Simulation summary

Formula	Space group	Theory	Remark	Energy of mixing from CaP2N4 and CaAs2N4 in the Cc structure [meV/atom]
Ca₂As₃PN₈	P1	HSE06	doubtful: it includes the strain energy of another functional's geometry	11.12